P_C + H near the 4H-SiC/SiO2 interface (polar faces), in the 4H-SiC, 3.8 Å away from interface 1 with SiO2, Si face (0001) by DFT-HSE06 (remark: one site in one model; the passivant doesn't stay bonded at the defect; not checked against measurements) => reaction energy of defect passivation against molecular H2, with the Fermi level half the band gap above the 4H-SiC valence band edge (positive if endothermic, negative if exothermic) 1.98 eV